Task: estimate the r2SCAN+rVV10 result for an F atom (bonded to 3 Hf of the surface) of reacted F2 (split into 2 × F (on Hf)) on fluorinated m-HfO2(001) with 7.6 bridging F/nm² (surface concentration Γ = 0.95 nm⁻²) (remark: one of several forms of this termination; the surface is metastable, as it has a lower form; other products may be lower).
Answer: closest F–Hf contact distance to the surface 2.09 Å, longest F–Hf(surf) bond length 2.52 Å and height above the topmost non-hydrogen atom of the adsorbate-free surface -1.7 Å